DFT results

ωB97M-V//ωB97X-D3(BJ) predicts that dissociative electron attachment to gas-phase ZnHBr yielding ZnH⁻ + Br (remark: not checked against measurements) has a thermochemical threshold energy at 0 K of 3.19 eV. CCSD(T)//ωB97X-D3(BJ) predicts that the electron-induced heterolysis AlCl2(NH2) → AlCl2⁺ + NH2⁻ in the gas phase (remark: not checked against measurements) has a thermochemical threshold energy at 0 K of 11.71 eV. PBE0-D3(BJ)//ωB97X-D3(BJ) predicts that the gas-phase ion-pair formation e⁻ + AlBr3(py) → AlBr3⁻ + pyridine⁺ + e⁻ (py: pyridine) (remark: not checked against measurements) has a thermochemical threshold energy at 0 K of 9.05 eV. r2SCAN-D4//ωB97X-D3(BJ) gives the gas-phase dissociative ionization e⁻ + SiF3(OSiMe3) → SiF3 + OSiMe3⁺ (rearranged) + 2 e⁻ (remark: not checked against measurements) a thermochemical threshold energy at 0 K of 12.10 eV. r2SCAN-D4//ωB97X-D3(BJ) predicts that the gas-phase ion-pair formation e⁻ + EtC≡CEt → CH3CHCCCH2CH3⁺ + H⁻ + e⁻ (parent molecule: 3-hexyne) (remark: not checked against measurements) has a thermochemical threshold energy at 0 K of 9.83 eV. PBE0-D3(BJ)//ωB97X-D3(BJ) gives the gas-phase dissociative ionization e⁻ + Si(NMe2)4 → Si(NMe2)3 + NMe2⁺ + 2 e⁻ (remark: not checked against measurements; a ground state's spin is unsure; the ion is taken intact, though it has a lower isomer) a thermochemical threshold energy at 0 K of 12.67 eV. r2SCAN-D4//ωB97X-D3(BJ) predicts that the gas-phase dissociative ionization e⁻ + GeMe2(NH2) → GeMe(NH2)⁺ + CH3 + 2 e⁻ (remark: not checked against measurements) has a thermochemical threshold energy at 0 K of 9.50 eV. r2SCAN-D4//ωB97X-D3(BJ) gives electron-impact ion-pair formation from gas-phase AsH2I giving AsHI⁺ and H⁻ (remark: not checked against measurements) a thermochemical threshold energy at 0 K of 10.73 eV. PBE0-D3(BJ)//ωB97X-D3(BJ) gives the gas-phase dissociative electron attachment e⁻ + ZrCl(NH2) → Zr(NH2)⁻ + Cl (remark: not checked against measurements; a ground state's spin is unsure) a thermochemical threshold energy at 0 K of 4.77 eV. ωB97M-V//ωB97X-D3(BJ) predicts that the N2 + O⁻ channel of DEA to gaseous N2O (parent molecule: nitrous oxide) (remark: not checked against measurements) has a thermochemical threshold energy at 0 K of 0.16 eV. CCSD(T)//ωB97X-D3(BJ) gives the gas-phase ion-pair formation e⁻ + VO(OiPr) → V(OiPr)⁺ + O⁻ + e⁻ (remark: not checked against measurements; some of this molecule's thresholds have a large triples correction) a thermochemical threshold energy at 0 K of 11.56 eV. r2SCAN-D4//ωB97X-D3(BJ) gives the gas-phase dissociative electron attachment e⁻ + RhCp(C4H6) → RhCp⁻ + 1,3-C4H6 (ligand: butadiene) (remark: not checked against measurements) a thermochemical threshold energy at 0 K of 2.74 eV. B2GP-PLYP-D3(BJ)//ωB97X-D3(BJ) gives the gas-phase dissociative ionization e⁻ + AuMe(PH3) → AuMe⁺ + PH3 + 2 e⁻ (remark: not checked against measurements) a thermochemical threshold energy at 0 K of 10.98 eV. CCSD(T)//ωB97X-D3(BJ) gives the gas-phase dissociative electron attachment e⁻ + NiCl2 → NiCl + Cl⁻ (remark: not checked against measurements) a thermochemical threshold energy at 0 K of 0.40 eV. B2GP-PLYP-D3(BJ)//ωB97X-D3(BJ) predicts that the gas-phase dissociative ionization e⁻ + Ru(EtCp)Me(CO)2 → Ru(EtCp)Me(CO)⁺ + CO + 2 e⁻ (remark: not checked against measurements) has a thermochemical threshold energy at 0 K of 9.43 eV. r2SCAN-D4//ωB97X-D3(BJ) gives electron-impact cracking of W(C2H4)(CO)4 gas to W(CO)4⁺ + C2H4 + 2e⁻ (remark: not checked against measurements) a thermochemical threshold energy at 0 K of 10.16 eV. PBE0-D3(BJ)//ωB97X-D3(BJ) gives electron-impact cracking of MgCl(NCO) gas to MgCl⁺ + NCO + 2e⁻ (remark: not checked against measurements) a thermochemical threshold energy at 0 K of 12.39 eV. ωB97M-V//ωB97X-D3(BJ) predicts that the gas-phase ion-pair formation e⁻ + MnMe → Mn⁺ + CH3⁻ + e⁻ (remark: not checked against measurements; a ground state's spin is unsure) has a thermochemical threshold energy at 0 K of 8.69 eV. r2SCAN-D4//ωB97X-D3(BJ) gives the SnH(CF3) + H⁻ channel of DEA to gaseous SnH2(CF3) (remark: not checked against measurements) a thermochemical threshold energy at 0 K of 1.33 eV. B2GP-PLYP-D3(BJ)//ωB97X-D3(BJ) predicts that the gas-phase DEA reaction e⁻ + NbH → Nb⁻ + H (remark: not checked against measurements; an atom's spin-orbit lowering may be too small) has a thermochemical threshold energy at 0 K of 1.98 eV. B2GP-PLYP-D3(BJ)//ωB97X-D3(BJ) gives the reaction Ru(CO)(N2)(g) + e⁻ → Ru(CO)(g) + N2⁺(g) + 2e⁻ (remark: not checked against measurements) a thermochemical threshold energy at 0 K of 16.48 eV. ωB97M-V//ωB97X-D3(BJ) gives dissociative electron attachment to gas-phase GeH2Br yielding GeH2⁻ + Br (remark: not checked against measurements) a thermochemical threshold energy at 0 K of 1.32 eV. ωB97M-V//ωB97X-D3(BJ) gives the gas-phase ion-pair formation e⁻ + RhBr → Rh⁺ + Br⁻ + e⁻ (remark: not checked against measurements; an atom's spin-orbit lowering may be too small) a thermochemical threshold energy at 0 K of 7.08 eV. r2SCAN-D4//ωB97X-D3(BJ) predicts that the gas-phase dissociative electron attachment e⁻ + Si(allyl)H3 → SiH3 + allyl⁻ (remark: not checked against measurements) has a thermochemical threshold energy at 0 K of 2.33 eV.